DFT results

SiHBr3* dissociation to SiBr3* + H* over the hexagonal MoSi2(10-11) surface with Si termination was studied in RPBE//rev-vdW-DF2 (remark: not checked against measurements; the surface itself rearranges), where its ΔE_rxn (species adsorbed separately) equals -0.28 eV.